DFT results

HSE06 gives the point defect Ag_{C} in cubic diamond (C) (charge +2, spin 1/2, about C3v symmetry, nucleus: C with 4 C at 1.53 to 1.56 Å, 2.55 Å from the atom with the most spin, mean of 6 alike) a principal ¹³C hyperfine value (smallest in size) of 4.07 MHz, a principal ¹³C hyperfine value (middle in size) of 4.57 MHz, a principal ¹³C hyperfine value (largest in size) of 8.37 MHz and a core-polarization part of the isotropic ¹³C hyperfine coupling of -1.17 MHz.

optB88-vdW//rev-vdW-DF2 predicts that MoOF4* → MoOF3* + F* on Mo(110) precovered with 10.7 CO/nm² (1.12 nm² cell) (remark: the same calculation in rev-vdW-DF2 missed its lab check on clean surfaces' barriers; a ligand has nearly left the adsorbed molecule) has an activation barrier from the adsorbed reactant of 0.39 eV.

r²SCAN gives Ir self-diffusion along the coincidence interface of Ir(111) with O-terminated α-quartz SiO2(0001) (matched at 13:4 surface cells, rotated by 13.9°, SiO2 strained by -0.4% and -0.4%) (remark: this method missed its lab check; an idealized interface; metastable, as the host can rebuild around the defect) an activation energy including any defect formation (along [-101]) of 2.43 eV, an activation energy including any defect formation (along [1-21]) of 2.43 eV and an activation energy in the easiest direction minus the bulk's of -1.90 eV.

RPBE ΔSCF on r²SCAN+rVV10 geometries predicts that an N atom (bonded to 2 C and Zr; one of 2 alike) of intact adsorbed Zr(NEtMe)4 on clean Ir(111) (coverage 0.63 per nm²) (remark: not checked against measurements) has a core-level N 1s binding-energy shift (relative to N bonded to 2 C and Zr in gaseous Zr(NEtMe)4, after adding the adsorbate-free surface's work function) of 0.14 eV.

r²SCAN molecular dynamics predicts that one impact of a neutral 25 eV F atom on rearranged amorphous SiO2 with F (incident along the normal, on a line that passes 0.56 Å from F 1.4 Å below the top and 0.92 Å from Si 2.3 Å below the top, slab at 0 K, depths below the host's highest atom, negative above it) (remark: one trajectory, not a mean; a learned potential made the glass) has a kinetic energy of the slab (at 0.6 fs) of 0.00 eV, a kinetic energy of the slab (at 4.5 fs) of 0.00 eV, a kinetic energy of the slab (at 8.5 fs) of 0.02 eV, a kinetic energy of the slab (at 13.8 fs) of 5.60 eV, a kinetic energy of the slab (at 21.3 fs) of 17.22 eV and a kinetic energy of the slab (at 29.9 fs) of 14.60 eV.

HSE06 on r²SCAN geometries predicts that an O atom (bonded to 3 In; 3.87 Å from the defect) at an O vacancy holding two H (charge +2; as one H on metal and a hydroxyl; the missing O was bonded to 2 In and 2 Zn; nearest metals Zn at 1.9 Å, In at 2.1 Å, Zn at 2.6 Å, In at 3.0 Å and In at 3.6 Å) in amorphous ternary oxide containing indium and zinc in a mole ratio of 1 to 1 (remark: such values missed their lab check; a learned potential made the glass) has a quadrupole coupling C_Q of ¹⁷O of 3.97 MHz.

ωB97M-V/SMD//B3LYP-D4 gives the Si–O bond-breaking reaction of the OH⁻ anion with the zirconium silicate cluster SiF3-OZr(OH)3 in water (3 further explicit waters, etchant at 1 mol/L, associative path) (remark: this method missed its lab check; includes the metal's uptake of water; the metal may hold too few waters; forms with a further bridge, which can be much lower, were left out) an electronic energy of the third intermediate relative to the separated reactants (adduct) of -179.5 kJ/mol, an electronic energy of the fourth transition state relative to the separated reactants (Si-O breaks) of -146.7 kJ/mol and an electronic energy of the product complex relative to the separated reactants of -177.9 kJ/mol.

HSE06 predicts that the point defect Rh_{Ga} in ZnGaInO4 in P2/m (Ga and Zn ordered in rows, charge 0, spin 1, about Cs symmetry, nucleus: O with 1 Ga at 1.87 Å, 2 Zn at 1.97 to 2.25 Å and 1 Rh at 2.05 Å, 2.05 Å from the atom with the most spin, mean of 2 alike) has a net p spin on the atom (in its PAW sphere) of 0.104 electrons.

r²SCAN ΔSCF gives V_{O}-Cl_{O} in monoclinic ZrO2 in P21/c (charge +1, on the O site with 3 Zr at 2.05 to 2.16 Å, atom: O with 4 Zr at 2.06 to 2.31 Å, 4.4 Å from the defect) (remark: such values missed their lab check) a core-level O 1s binding-energy shift (relative to the same site in the perfect crystal) of 0.54 eV, a core-level O 1s binding-energy shift (relative to the mean over O's sites in the perfect crystal) of 0.76 eV, an initial-state part of the O 1s shift (relative to the same site in the perfect crystal) of 0.50 eV and a final-state (screening) part of the O 1s shift (relative to the same site in the perfect crystal) of 0.04 eV.

r²SCAN+rVV10 gives a Cl atom (bonded to La of the surface; accepting 4 H bonds from O) of reacted SiCl4 (split into Cl3Si (on O) and Cl (on La)) on hydroxylated (0001) surface of hexagonal La2O3 with 10.0 OH groups per nm² (coverage 0.83 per nm²) (remark: one of several forms of this termination; the surface is metastable, as it has a lower form; other products may be lower) a bond length Cl-La (to the surface) of 3.06 Å, a shortest hydrogen-bond length from H to its acceptor (accepted from O) of 2.19 Å and a height above the adsorbate-free surface's top heavy atom of 1.2 Å.

DD-r²SCAN predicts that Ti_{Si}-Si_{N} in beta-Si3N4 (in its lowest form at each charge) (remark: not checked against measurements) has a transition level above valence band (+1/0) of 2.99 eV, a pressure coefficient of the transition level's height above the valence band (+1/0) of -78 meV/GPa and a pressure coefficient of the transition level's depth below the conduction band (+1/0) of 92 meV/GPa.

r²SCAN with HSE06 band edges gives the point defect F_{i} in zircon (ZrSiO4) (in the growth that favours it most, with chemical potentials relative to the elements of -2.75 eV for F) (remark: a lower state may be missing; the guest may have taken a host atom's site; not checked against measurements) a formation energy with Fermi level at valence band top (charge +1) of 1.86 eV.

HSE06-D3(BJ)//r²SCAN+rVV10 predicts that the reaction AlI2* + F* → Al vacancy + AlFI2(g) at a top Al atom (originally bonded to 5 F) on (11-20) facet of α-AlF3 (1.39 nm² cell) (remark: not checked against measurements; a state may be metastable) has a desorption energy of the etch product of 3.40 eV.

ωB97X-D3(BJ) gives gaseous RhHCl2(CO)3 a dipole moment of 1.43 D.

PBE0-D3(BJ)/SMD//B3LYP-D4 predicts that Si-C bond rupture in the SiF3-CH2Cl model cluster by HF2⁻(aq), representing a pristine or plasma-processed low-k film (3 further explicit waters, etchant at 1 mol/L, associative path) (remark: this method missed its lab check; the change with temperature is unreliable) has a log10 of the Eyring rate per bond in s⁻¹ (80 °C, 1 mol/L of etchant) of -0.9.

PBEsol ΔSCF on r²SCAN geometries gives Ti_{Al}-C_{N} in AlN (charge 0, atom: Ti with 1 C at 1.90 Å and 3 N at 1.96 Å, part of the defect) (remark: such values missed their lab check, which had only other elements) a core-level Ti 2p binding-energy shift (relative to Ti on Al's site at charge +1) of -1.43 eV.